Simulation summary

| Formula | Space group | System | Theory | Remark | Result |
|---|---|---|---|---|---|
| TaV2Fe3 | P4/mmm, no. 123 | neutral missing vanadium atom, 24-atom cell, from the pure elements | HSE06 | doubtful: it includes the strain energy of another functional's geometry | formation energy 3.75 eV |
| CaLa2Ag2Al7 | R3m | - | PBEsol | - | volume 20.4 Å³ per atom |
| BeHg3S4 | I-42m, no. 121 | - | r²SCAN+D3(BJ) | - | volume 22.1 Å³ per atom |
| BaIrGe | P2_13, no. 198 | - | r2SCAN | - | density of states within about 0.4 eV of the Fermi level 0.581 states/eV per atom |
| HfTaTi2Se8 | Cm | neutral Se vacancy (site 4 of 8), 36-atom cell, from the pure elements | MACE-MPA-0 (machine-learned potential) | doubtful: it includes the strain energy of another functional's geometry | formation energy 1.93 eV |
| KInI3 | R3, no. 146 | - | HISS+SOC | - | volume 45.2 Å³ per atom |
| (010)-oriented MnBSi surface | P2_1/m, no. 11 | 4.3 Å film | PBEsol+SOC | - | work function 4.75 eV |
| (001)-oriented Nb4SnSe8 surface | F-43m, no. 216 | 10.5 Å film | r2SCAN | - | mean distance to the nearest neighbour 2.532 Å; distance between the film's outermost nuclei 8.413 Å; shortest distance between two atoms 2.446 Å |